According to HSE03, Pd2In3 (P-3m1, No. 164) ((0001) in-plane biaxial strain of -1.6%) has a near-Fermi-level density of states (DOS, window half-width ≈ 0.2 eV) of 0.249 states/eV per atom.
At the r²SCAN level, Mg2NiPd (Fm-3m) (on the lattice of Mg2NiCu) (remark: doubtful: the cells may be in different spin or electronic states, so their differences needn't come from the stated change) shows a near-Fermi-level density of states (DOS, window half-width ≈ 0.2 eV) of 0.442 states/eV per atom, a ⟨vF⟩ of 6.368 10⁵ m/s, a ħω_p (directional average) of 6.678 eV and a bulk resistivity × MFP, directional mean of 9.302 10⁻¹⁶ Ω m².
At the LDA level, FeIr4Ge3 (P4/mmm, No. 123) shows a near-Fermi-level density of states (DOS, window half-width ≈ 0.2 eV) of 0.962 states/eV per atom, a spin polarization ratio near the Fermi energy of -37.01 % and a largest atomic spin magnetic moment of 2.753 Bohr magnetons.
According to LDA, Ta8Al (I4/mmm, No. 139) ((001) in-plane biaxial strain of -0.5%) has a near-Fermi-level density of states (DOS, window half-width ≈ 0.2 eV) of 1.056 states/eV per atom.
At the LDA level, LaCu3Si (P4mm) shows a near-Fermi-level density of states (DOS, window half-width ≈ 0.2 eV) of 0.598 states/eV per atom.
At the r²SCAN level, PbZnSnS3 (P3m1, No. 156) shows a near-Fermi-level density of states (DOS, window half-width ≈ 0.2 eV) of 0.034 states/eV per atom.
According to vdW-DF-cx, NiZn4Cu2 (I4/mmm) has a near-Fermi-level density of states (DOS, window half-width ≈ 0.2 eV) of 0.290 states/eV per atom.
According to LDA, Hf2WSSe5 (P3m1, No. 156) has a near-Fermi-level density of states (DOS, window half-width ≈ 0.2 eV) of 0.219 states/eV per atom.
According to HSE, Mn4Pd4Ge (I4/mmm, No. 139) (at the lattice parameters of Ag4Pd4Ge) has a near-Fermi-level density of states (DOS, window half-width ≈ 0.2 eV) of 0.303 states/eV per atom, a spin polarization ratio near the Fermi energy of -17.17 % and a largest atomic spin magnetic moment of 4.453 Bohr magnetons.
According to HISS, Sn2TiSe4Te2 (C2/m, No. 12) (at a pressure of 6 GPa) has a near-Fermi-level density of states (DOS, window half-width ≈ 0.2 eV) of 0.251 states/eV per atom.
At the GGA-PBEsol level, Sc2ZrIn (Pmm2, No. 25) shows a near-Fermi-level density of states (DOS, window half-width ≈ 0.2 eV) of 0.949 states/eV per atom, a ⟨vF⟩ of 2.314 10⁵ m/s, a modulus of rigidity (Hill average) of 41.53 GPa, an aggregate Young's modulus Y (VRH) of 105.5 GPa, a ħω_p (directional average) of 2.833 eV and a bulk resistivity × MFP, directional mean of 19.84 10⁻¹⁶ Ω m².
According to r²SCAN, NbRh2Cu (P4/mmm, No. 123) (at the lattice parameters of ZrRh2Cu) has a near-Fermi-level density of states (DOS, window half-width ≈ 0.2 eV) of 0.265 states/eV per atom, a ⟨vF⟩ of 4.819 10⁵ m/s, a ħω_p (directional average) of 3.682 eV, an in-plane Drude plasma frequency of 3.787 eV, an ωp ∥ c of 3.462 eV and a bulk resistivity × MFP, directional mean of 22.52 10⁻¹⁶ Ω m².
According to HSE, RuNi2Si3 (P4/mmm, No. 123) has a near-Fermi-level density of states (DOS, window half-width ≈ 0.2 eV) of 0.187 states/eV per atom.
According to r²SCAN, LaRu2Zn3 (P6/mmm, No. 191) has a near-Fermi-level density of states (DOS, window half-width ≈ 0.2 eV) of 0.743 states/eV per atom, a ħω_p (directional average) of 4.011 eV, an in-plane Drude plasma frequency of 2.727 eV, an ωp ∥ c of 5.779 eV, a bulk resistivity × MFP, directional mean of 14.40 10⁻¹⁶ Ω m² and a basal-plane ρλ of 27.44 10⁻¹⁶ Ω m².
According to GGA-PBEsol, HfNi6Ga (P4/mmm, No. 123) has a near-Fermi-level density of states (DOS, window half-width ≈ 0.2 eV) of 0.769 states/eV per atom, a modulus of rigidity (Hill average) of 88.56 GPa, an aggregate Young's modulus Y (VRH) of 232.2 GPa, a single-crystal elastic constant C11 of 283.0 GPa, a single-crystal elastic constant C12 of 158.3 GPa and a single-crystal elastic constant C13 of 173.6 GPa.
At the HSE06+D3(BJ) level, 1T-TiSe2 (ε_[1-100] = -2.4%, uniaxial) shows a near-Fermi-level density of states (DOS, window half-width ≈ 0.2 eV) of 0.134 states/eV per atom.
According to HSE, InSnSb (P63mc, No. 186) (ε_[0001] = -2.4%, uniaxial) (remark: doubtful) has a near-Fermi-level density of states (DOS, window half-width ≈ 0.2 eV) of 0.349 states/eV per atom.
At the BEEF-vdW level, Ca2CoO3 (Immm, No. 71) shows a near-Fermi-level density of states (DOS, window half-width ≈ 0.2 eV) of 0.474 states/eV per atom, a spin polarization ratio near the Fermi energy of -65.67 % and a largest atomic spin magnetic moment of 1.216 Bohr magnetons.
At the TASK level, CaIrSn (P4/nmm, No. 129) ((001) in-plane biaxial strain of +1.5%) shows a near-Fermi-level density of states (DOS, window half-width ≈ 0.2 eV) of 0.432 states/eV per atom.
According to LDA, Ag2B (P-3m1, No. 164) has a near-Fermi-level density of states (DOS, window half-width ≈ 0.2 eV) of 0.258 states/eV per atom.
According to GGA-PBEsol, LaGeAl (P-6m2, No. 187) has a near-Fermi-level density of states (DOS, window half-width ≈ 0.2 eV) of 0.212 states/eV per atom, a ⟨vF⟩ of 3.726 10⁵ m/s, a bulk resistivity × MFP, directional mean of 59.94 10⁻¹⁶ Ω m², a basal-plane ρλ of 58.34 10⁻¹⁶ Ω m² and a ρλ product along [001] of 63.43 10⁻¹⁶ Ω m².
At the HSE level, La6MnZnN2 (I4/mmm) (+2.4% biaxial strain in the (110) plane) shows a near-Fermi-level density of states (DOS, window half-width ≈ 0.2 eV) of 0.566 states/eV per atom, a spin polarization ratio near the Fermi energy of -30.00 % and a largest atomic spin magnetic moment of 4.883 Bohr magnetons.
According to SCAN, CdSe (Fm-3m) (at 1 GPa) (remark: doubtful: the average over energy may be far from the value at the Fermi level itself, and can even change the other way) has a near-Fermi-level density of states (DOS, window half-width ≈ 0.2 eV) of 0.209 states/eV per atom and a ⟨vF⟩ of 3.381 10⁵ m/s.
According to GGA-PBEsol, RhCuAl6 (Fm-3m, No. 225) (remark: doubtful) has a near-Fermi-level density of states (DOS, window half-width ≈ 0.2 eV) of 0.386 states/eV per atom.